DFT-LDA run on MnAl (manganese aluminum) (#123), Pb-for-Al substitution (Pb_Al), 1 in 16 finished: mean density of states in a window of roughly ±0.4 eV centred on EF = 0.636 states/eV per atom, spin polarisation near the Fermi level = -38.31 %, net spin magnetic moment per cell = 35.61 μ_B, max. atomic spin moment ms = 2.300 μ_B
HSE06 hybrid DFT run on CeCuOTe (#129) finished: max. atomic spin moment ms = 0.964 μ_B
HSE06 hybrid DFT run on Ca₂Zn₃In (#8), (010)-oriented surface, 6.8 Å film finished: computed energy gap = 0.00 eV
r2SCAN+SOC run on La₂IrPt₃Ga₄ (#21), Zn-for-Ga substitution (Zn_Ga) (site 2 of 3), 1 in 12 finished: mean density of states in a window of roughly ±0.4 eV centred on EF = 0.519 states/eV per atom